Computed values

At the HSE06+D3(BJ) level, TiPtS$_{3}$Se (space group P3m1, No. 156) (-1.6% biaxial strain in the (0001) plane) shows a calculated E$_{g}$ (direct) of 0.983 eV.

According to r2SCAN meta-GGA, intermetallic ScCdNi$_{4}$ (space group F$\bar{4}$3m, No. 216) (-1% uniaxial strain along [001]) has a calculated density of 8.269 g/cm3, an average nearest-neighbour interatomic distance of 2.528 angstrom, a minimum first-shell distance around Ni of 2.391 angstrom, a maximum distance from Ni to its first-shell neighbors of 2.426 angstrom and an average transverse strain of 0.331 %.

According to r2SCAN+D4, SrGa2Se4 (space group I422) has a cell volume per atom of 26.5 Å³ per atom.

According to Hartree-Fock, YAgSe2 (space group P2/m) has a calculated E$_{g}$ (direct) of 8.662 eV.

According to HSE12s, A15 Ta3Au (space group Pm-3n) (+1% uniaxial strain along [001], other dimensions held) has a minimum optical phonon frequency ω$_{min}$ at the Γ point (imaginary modes negative) of 76.22 cm⁻¹.

According to GGA-PBEsol, intermetallic AgPt$_{3}$ (space group Pmmm, No. 47) has an electron-phonon coupling constant λ of 0.358 and a mean free path l$_{e}$ of conduction electrons at room temperature of 6.582 nm.

At the DFT-LDA level, the indium scandium telluride InScTe (space group P4/nmm, No. 129) shows an average DOS within approximately ±0.4 eV of the Fermi level of 0.792 states/eV per atom.

According to mBEEF, the lanthanum gallium germanide LaGaGe (space group P6/mmm, No. 191) (remark: doubtful: it includes the strain energy of another functional's geometry) has a formation energy from the elements of -0.77 eV per atom.

At the HSE06+D3(BJ) level, Pt$_{2}$SSe$_{3}$ (space group Cm, No. 8) (at 2 GPa) shows a cell volume per atom of 18.0 Å³ per atom.

According to r2SCAN meta-GGA, AuBiOS (space group Cmme, No. 67) has an a-axis lattice constant of 5.639 angstrom, a lattice constant b of 5.664 angstrom, a c-axis length of 9.236 angstrom, a calculated density of 10.22 g/cm3 and an average nearest-neighbour interatomic distance of 2.368 angstrom.

At the vdW-DF3-opt2 level, OsOI2 (space group Immm) shows a calculated band gap E$_{g}$ of 0.00 eV.

According to WC, In$_{2}$SbS (space group P4/mmm, No. 123) (remark: doubtful) has a mean Fermi velocity ⟨v$_{F}$⟩ of 9.239 10⁵ m/s.

At the WC level, cadmoselite (CdSe) (at 8 GPa) shows a calculated band gap E$_{g}$ of 0.68 eV. In the lab, CdSe (hexagonal, P63mc) at ambient pressure shows a band gap of 1.74 eV.

According to r2SCAN meta-GGA, the scandium yttrium nitride Sc$_{5}$Y$_{3}$N$_{8}$ (space group R$\bar{3}$m, No. 166) has an effective mass of electrons of 0.22 m₀.

According to r2SCAN meta-GGA, SrCdOSe (space group P6$_{3}$mc, No. 186) (on the lattice of BaCdOSe) has a minimum optical phonon frequency ω$_{min}$ at the Γ point (imaginary modes negative) of 33.62 cm⁻¹, an average high-frequency dielectric constant of 4.850 and a n$_{∞}$ (orientational average) of 2.202.

According to GGA-PBEsol, intermetallic LaIrGa$_{3}$ (space group I4mm, No. 107) has a cell volume per atom of 19.4 Å³ per atom.

At the r2SCAN meta-GGA level, InAlAsBi (space group P2221) (on the lattice of InAlAsSb) shows an average nearest-neighbour interatomic distance of 2.577 angstrom and a mean Bi-site bond distance (CN = 4) of 2.747 angstrom.

At the GGA-PBEsol level, In$_{7}$N$_{3}$Sb$_{4}$ (space group R3, No. 146) (at 4 GPa) shows an average DOS within approximately ±0.4 eV of the Fermi level of 0.198 states/eV per atom.

According to MS-PBEl, BaSrZnO2Br2 (space group Cm) has a cell volume per atom of 24.8 Å³ per atom.

According to MEAM (force field), gamma′-TiCo$_{3}$ (-1.5% biaxial strain in the (001) plane) (remark: without LO-TO splitting) has a maximum zone-center phonon frequency (no LO-TO splitting) of 286 cm⁻¹.

According to HISS, CdMg$_{3}$ZnS$_{2}$Te$_{3}$ (space group Cm, No. 8) (-0.8% biaxial strain in the (001) plane) has a calculated E$_{g}$ (direct) of 2.577 eV.

According to DFT-LDA, the calcium zinc silicide CaZn$_{2}$Si$_{2}$ (space group P6$_{3}$/mmc, No. 194) has a cell volume per atom of 18.9 Å³ per atom.

At the PET-OMat-S (machine-learned potential) level, B$_{2}$Ga$_{2}$Al$_{3}$P$_{7}$ (space group R3m, No. 160) shows a G$_{Hill}$ of 54.66 GPa, a polycrystalline Young's modulus (Hill) of 136.8 GPa, an elastic modulus C$_{11}$ of 159.3 GPa, an elastic modulus C$_{12}$ of 51.10 GPa, an elastic modulus C$_{13}$ of 48.68 GPa and an elastic modulus C$_{33}$ of 215.6 GPa.

According to SCAN, intermetallic TiNiPtAl (space group F$\bar{4}$3m, No. 216) has an average DOS within approximately ±0.2 eV of the Fermi level of 0.763 states/eV per atom and a mean Fermi velocity ⟨v$_{F}$⟩ of 3.224 10⁵ m/s.